r²SCAN run on Mn4Pt5 in #139 (remark: not the ground state) finished: energy of formation = -0.6 eV/atom
LAK run on V3Cr5 in P4/mmm finished: density of states within about 0.2 eV of the Fermi level = 0.602 states/eV per atom
WC run on Pt4B in #166 finished: density of states within about 0.2 eV of the Fermi level = 0.662 states/eV per atom
r²SCAN run on Ba2MnSe4 in #69 (remark: not the ground state) finished: lattice constant a = 7.015 Å, lattice constant b = 7.019 Å, lattice constant c = 16.21 Å, density = 5.372 g/cm³, mean distance to the nearest neighbour = 2.726 Å